r2SCAN meta-GGA run on OsRuSb4 (space group P2/m, #10) finished: number of electrons in occupied 4d states per Ru atom = 7.6, centroid of the occupied Ru 4d PDOS (E_VBM = 0) = -2.23 eV, number of electrons in occupied 5d states per Os atom = 7.3, centroid of the occupied Os 5d PDOS (E_VBM = 0) = -2.38 eV, number of electrons in occupied 5s states per Sb atom = 1.6, centroid of the occupied Sb 5s PDOS (E_VBM = 0) = -9.40 eV
r2SCAN meta-GGA run on Au3Ga2Y (space group C2/m, #12) finished: elastic stiffness C11 = 144 GPa, elastic stiffness C12 = 92.5 GPa, elastic stiffness C13 = 77.7 GPa, elastic stiffness C22 = 154 GPa, elastic stiffness C23 = 74.4 GPa, elastic stiffness C33 = 182 GPa
r2SCAN meta-GGA run on As6Ba2Cu7O24 (space group P-1, #2) finished: heat of formation = -1.41 eV/atom
r2SCAN+rVV10 run on AlBi2K2Li (space group Ibam, #72) finished: effective hole mass parallel to a = 0.47 mₑ, hole effective mass along [001] = 0.49 mₑ, m_h* along b = 36 mₑ
r2SCAN+rVV10 run on Cd2H2Mg3O6 (space group P-3m1, #164) finished: electron effective mass m_n* (density of states) = 0.38 mₑ, conduction-band effective DOS at 300 K = 5.8e+18 cm^-3, splitting between the lowest and second-lowest conduction bands = 1.04 eV, hole mass = 3.5 mₑ, DOS effective mass m*_DOS (holes) = 5.7 mₑ, valence band effective density of states N_v at 300 K = 3.4e+20 cm^-3
r2SCAN+U run on Cr3O13P3Sr (space group P21/m, #11) finished: net spin moment = 0.15 μB per atom
r2SCAN+rVV10 run on S3SiTe4Y8 (space group R-3m, #166) finished: ω_p = 3.11 eV, rms electron group velocity at E_F = 4.94 ×10⁵ m/s, λ × ρ_0 = 27.1 ×10⁻¹⁶ Ω m², ħω_p,min = 2.06 eV, Drude plasma energy (maximum over directions) = 3.52 eV, ρλ product along the best axis = 21.5 ×10⁻¹⁶ Ω m²
r2SCAN meta-GGA run on AgCuS3Zr (space group Cmcm, #63) finished: heat of formation = -0.97 eV/atom